According to r2SCAN, monoclinic CuGaO3 in C2/m, No. 12 has a net spin moment of 0.00 μ_B/atom. At the HSE06 level, CaCu3Ge2V2O12 in Pn-3 shows a theoretical smallest direct band-gap energy E_g,dir of 2.66 eV. At the r²SCAN+rVV10 level, Y2Cr2S5 in P2/c shows a theoretical smallest direct band-gap energy E_g,dir of 0.97 eV. According to diffusion Monte Carlo on cohesion (with LDA's fixed nodes, against r²SCAN), calcite-type aluminum orthoborate in R-3c, No. 167 has a DMC correction to the cohesive energy of -0.02 eV atom⁻¹.